DFT-r2SCAN gives TiFeIr2 (Fm-3m) a theoretical density of 14.35 g/cm^3, an E_compound − E_competing phases of 99 meV atom⁻¹, a cohesive energy Ec of 6.45 eV/atom and a density of states at the Fermi level of 1.10 per eV per atom.
r²SCAN+U predicts that Mn3Si2O(PO4)6 (P-31c) has a theoretical density of 2.87 g/cm^3 and an E_compound − E_competing phases of 10 meV atom⁻¹.
r²SCAN+rVV10 gives Ba2AgBi (Fm-3m) a theoretical density of 6.74 g/cm^3, an E_compound − E_competing phases of 48 meV atom⁻¹ and a cohesive energy Ec of 3.32 eV/atom.
DFT-r2SCAN gives ordered Zr0.5Ti0.5SnO3 (R3) a theoretical density of 4.59 g/cm^3, an E_compound − E_competing phases of 83 meV atom⁻¹ and a cohesive energy Ec of 5.99 eV/atom.